Calculated properties

Q: What does PBEsol give for Ta2W3 [No. 166] (uniaxially strained by -4.5% along [0001], zero transverse strain)?
A: The average DOS within approximately ±0.2 eV of the Fermi level is 0.480 states/eV per atom, the E_strain is 53.16 meV atom⁻¹ and the uniaxial stress (+ tensile, − compressive) is -23.78 GPa.

Q: What does PBEsol give for Cd3PtGa3Ge2 [P-62m] (at 9 GPa) (remark: doubtful)?
A: The average DOS within approximately ±0.2 eV of the Fermi level is 0.388 states/eV per atom.

Q: What does BEEF-vdW give for AgOF [No. 12]?
A: The average DOS within approximately ±0.2 eV of the Fermi level is 0.777 states/eV per atom.

Task: estimate the mBEEF result for TiIrGa5 [P4/mmm].
Answer: average DOS within approximately ±0.2 eV of the Fermi level 0.434 states/eV per atom